Relaxed structures from a DFT study of the reaction C4H11O3Si* + H2 → Si(nBu)(OH)3 + H* at a full inhibitor layer of butyltrihydroxysilane (bound by Si(nBu)(OH)3 → SiC4H11O3* + ½ H2; 5.4 per nm²) on bare Cu(111)

They can include metastable forms and reference structures, such as a clean host or a free molecule. Learned potentials proposed many of the starting structures, and made any amorphous part.

A slab (C28Cu108H78O21Si7), relaxed in r2SCAN+rVV10 with the first 54 atoms held:
242
Lattice="13.0813 0 0 -6.5407 11.3288 0 0 0 30" pbc="T T F"
Cu 2.907 0 6
Cu 7.267 0 6
Cu 11.628 0 6
Cu 0.727 1.259 6
Cu 5.087 1.259 6
Cu 9.448 1.259 6
Cu -1.454 2.518 6
Cu 2.907 2.518 6
Cu 7.267 2.518 6
Cu 0.727 3.776 6
Cu 5.087 3.776 6
Cu 9.448 3.776 6
Cu -1.454 5.035 6
Cu 2.907 5.035 6
Cu 7.267 5.035 6
Cu -3.634 6.294 6
Cu 0.727 6.294 6
Cu 5.087 6.294 6
Cu -1.454 7.552 6
Cu 2.907 7.552 6
Cu 7.267 7.552 6
Cu -3.634 8.811 6
Cu 0.727 8.811 6
Cu 5.087 8.811 6
Cu -5.814 10.07 6
Cu -1.454 10.07 6
Cu 2.907 10.07 6
Cu 1.454 0 8.056
Cu 5.814 0 8.056
Cu 10.174 0 8.056
Cu -0.727 1.259 8.056
Cu 3.634 1.259 8.056
Cu 7.994 1.259 8.056
Cu 1.454 2.518 8.056
Cu 5.814 2.518 8.056
Cu 10.174 2.518 8.056
Cu -0.727 3.776 8.056
Cu 3.634 3.776 8.056
Cu 7.994 3.776 8.056
Cu -2.907 5.035 8.056
Cu 1.454 5.035 8.056
Cu 5.814 5.035 8.056
Cu -0.727 6.294 8.056
Cu 3.634 6.294 8.056
Cu 7.994 6.294 8.056
Cu -2.907 7.552 8.056
Cu 1.454 7.552 8.056
Cu 5.814 7.552 8.056
Cu -5.087 8.811 8.056
Cu -0.727 8.811 8.056
Cu 3.634 8.811 8.056
Cu -2.907 10.07 8.056
Cu 1.454 10.07 8.056
Cu 5.814 10.07 8.056
Cu 2.171 1.225 10.122
Cu 6.548 1.224 10.082
Cu 10.887 1.251 10.102
Cu 0.008 2.491 10.068
Cu 4.355 2.502 10.065
Cu 8.719 2.505 10.064
Cu 2.167 3.78 10.099
Cu 6.52 3.755 10.11
Cu 10.874 3.767 10.061
Cu -0.004 5.048 10.067
Cu 4.362 5.018 10.102
Cu 8.7 5.024 10.132
Cu 2.162 6.29 10.091
Cu 6.522 6.272 10.146
Cu 4.379 7.545 10.124
Cu 8.711 7.529 10.085
Cu -2.176 8.766 10.13
Cu 2.164 8.822 10.113
Cu 6.527 8.814 10.105
Cu 0.003 10.049 10.129
Cu 4.357 10.035 10.112
Cu -4.365 10.05 10.106
Cu -6.521 11.318 10.138
Cu -2.208 11.287 10.092
Cu 2.168 11.321 10.136
Cu -2.199 6.282 10.151
Cu -0.01 7.533 10.173
Cu 5.073 1.208 12.032
Cu 2.897 7.577 12.047
Cu 11.651 0.024 12.084
Cu 9.482 1.263 12.141
Cu -1.44 2.493 12.101
Cu 2.893 2.508 12.059
Cu 7.26 2.456 12.057
Cu 5.062 3.667 12.146
Cu 0.717 3.76 12.085
Cu 9.467 3.762 12.113
Cu -1.462 4.971 12.087
Cu 2.892 5.023 12.09
Cu 7.226 7.517 12.08
Cu -3.594 8.791 12.087
Cu -1.466 10.028 12.116
Cu 2.925 0.004 12.197
Cu 0.732 1.266 12.231
Cu 7.19 4.999 12.174
Cu 9.397 6.232 12.18
Cu 0.741 6.251 12.188
Cu 5.05 6.266 12.197
Cu 0.741 8.782 12.196
Cu 5.095 8.814 12.23
Cu -5.823 10.091 12.16
Cu 2.933 10.091 12.15
Cu 0.688 11.315 12.187
Cu -1.464 7.483 12.253
H -0.769 3.703 13.029
O 8.664 2.685 13.599
O -4.941 8.75 13.559
O 3.84 5.757 13.801
O 0.746 5.902 14.095
O 7.158 0.064 14.174
O 4.487 3.193 14.2
O 7.029 4.643 14.217
O 5.335 9.003 14.222
O 3.211 10.506 14.217
O 2.934 0.002 14.296
O 1.018 1.716 14.31
O 9.232 6.456 14.258
O -1.54 7.258 14.3
O 0.793 8.778 14.276
H -2.84 6.717 14.374
H 1.41 2.618 14.505
H 2.371 10.954 14.462
H 1.51 4.803 14.602
H 3.358 7.147 14.63
H 1.641 8.37 14.624
H -1.617 8.77 14.584
H -2.885 10.727 14.599
H 5.295 2.806 14.66
H -1.521 4.247 14.747
H 6.923 5.524 14.67
O -1.51 9.787 14.676
H 6.812 1.35 14.835
Si 7.833 3.331 14.844
H 6.12 7.684 14.803
Si 8.313 7.717 14.812
O 2.14 4.026 14.907
Si 3.711 4.505 14.852
H 6.606 10.193 14.858
Si 0.087 10.099 14.972
Si -0.503 6.237 15.074
O 6.831 7.056 15.124
O 3.049 7.968 15.103
Si 4.015 9.318 15.078
Si 1.673 0.517 15.244
O 6.636 2.269 15.244
O -1.324 4.855 15.468
O -5.99 10.723 15.522
H 10.474 2.37 16.037
H 9.435 4.621 16.132
C 8.825 3.738 16.333
H 5.273 5.634 16.303
H -3.19 8.981 16.262
C -4.062 8.336 16.413
C 4.374 5.038 16.499
H 0.983 7.462 16.545
C 0.093 6.856 16.731
H 3.303 1.441 16.81
C 9.736 2.606 16.815
C 4.253 9.891 16.82
C 0.504 10.319 16.775
H 5.032 10.66 16.822
H 1.23 11.14 16.83
C 2.23 1.221 16.863
H 1.743 2.204 16.927
H 3.643 5.756 16.899
H -2.882 6.581 16.867
H -4.835 8.958 16.875
H 9.16 1.685 16.98
H 5.327 3.196 17.137
H 8.119 4.012 17.13
H 1.026 9.429 17.141
H 3.332 10.396 17.136
H 1.171 5.047 17.24
H -0.647 7.523 17.193
C -3.69 7.157 17.328
H 8.54 6.468 17.402
H 5.449 0.284 17.47
C 4.689 3.981 17.56
H 5.529 8.297 17.565
H -1.462 9.904 17.588
H -0.797 1.881 17.72
C 0.478 5.75 17.721
C -0.658 10.636 17.722
H 3.817 8.004 17.777
C 4.582 8.787 17.83
H 3.767 3.486 17.883
H -2.15 3.963 17.939
H -0.404 5.159 17.985
C 1.908 0.426 18.133
C 10.467 2.986 18.098
H -5.637 11.32 18.059
H -3.943 10.908 18.23
H 6.28 5.127 18.433
C 11.526 1.974 18.504
H 11.092 0.984 18.662
H 1.987 6.914 18.715
C -3.277 7.562 18.742
H -2.517 8.349 18.684
C 5.389 4.584 18.774
H 9.733 3.115 18.904
C 1.121 6.299 18.99
H -4.978 8.865 19.148
H 1.315 2.154 19.245
H 4.736 5.336 19.229
H -2.792 6.706 19.225
C -0.21 10.634 19.18
H 7.129 0.046 19.307
C 4.661 9.309 19.261
H 5.493 10.018 19.339
C 1.98 1.295 19.383
H -1.05 2.266 19.427
H 6.436 2.781 19.362
H 0.242 9.66 19.403
H 2.989 1.712 19.476
H 2.285 4.539 19.487
H 0.414 6.976 19.484
H 3.751 9.885 19.474
C -4.448 8.022 19.599
H 7.916 7.207 19.721
C 5.783 3.539 19.806
H 4.75 0.563 19.957
C 1.554 5.204 19.955
H 5.703 7.598 20.089
H -2.131 10.166 20.064
H 4.902 3.026 20.2
C -1.342 10.916 20.154
H 0.7 4.591 20.258
H 3.951 7.531 20.273
C 4.815 8.2 20.292
H 0.584 0.155 20.582
H -4.125 8.332 20.595
C 1.601 0.55 20.654
H 6.312 3.983 20.652
H -4.271 11.035 20.832
H 2.008 5.614 20.86
H -0.996 10.913 21.189
H 4.906 8.6 21.303
H 1.644 1.201 21.529
